Simulation summary

compound, system, functional, remark, EA [eV]
Pt3SSe5, sheet, GGA-PBE, doubtful, 4.50
ordered W0.5Mo0.5Se2, sheet, HSE, -, 3.74
ordered Hf0.5Zr0.5Se2, "sheet, +3% uniaxial strain along a shortest lattice vector", LDA, -, 5.34
BiCl3, sheet, GGA-PBEsol, -, 4.32
CaZnCl4, "sheet, on the lattice of CaCdCl4", r2SCAN+D3(BJ), -, 3.62
MoW2S6, "sheet, +2.4% uniaxial strain in its plane, at right angles to a shortest lattice vector, other dimensions held", GGA-PBEsol, -, 4.15
HfSeO, "sheet, +0.5% biaxial strain in its plane", rVV10, doubtful, 2.69
CaI2, sheet, r²SCAN, -, 2.67
Sb2SeTe2, "sheet, +2% uniaxial strain along a shortest lattice vector", GGA-PBEsol, -, 4.44
Bi2Te2Se, "sheet, +0.8% biaxial strain in its plane", PBE0@PBE, -, 4.22
AsP, "sheet, +1.5% biaxial strain in its plane", HSE06@PBE, -, 3.55
ordered MoSe0.5S1.5, "sheet, +0.8% biaxial strain in its plane", HSE06@PBE, -, 3.89
ordered GeS0.5Se0.5, "sheet, +1% uniaxial strain along a shortest lattice vector", HSE, -, 3.13
HAlO2, "sheet, +2.4% uniaxial strain in its plane, at right angles to a shortest lattice vector, other dimensions held", revPBE, -, 1.12
SnSSe, sheet, r²SCAN, doubtful, 5.43
MoTe2, sheet, GGA-PBE, -, 3.54